First-principles data

| Formula | System | Method | Remark | +1/0 CTL relative to the Si0.75Ge0.25 VBM [eV] | E_C − E_t (+1/0, Si0.75Ge0.25) [eV] | +1/0 CTL referenced to the VBM of amorphous SiO2 [eV] | Conduction band minimum of amorphous SiO2 minus the (+1/0) charge transition level [eV] |
|---|---|---|---|---|---|---|---|
| Ge dangling bond with mixed back-bonding (two Si, one Ge) near SiO2-covered relaxed Si0.75Ge0.25(001) | d_int = 0.9 Å (in Si0.75Ge0.25, from interface #1) | DFT-HSE06 | one site in one model; one charge is only metastable; this method failed its lab check on Si and SiC | -0.27 | 1.28 | 3.89 | 3.58 |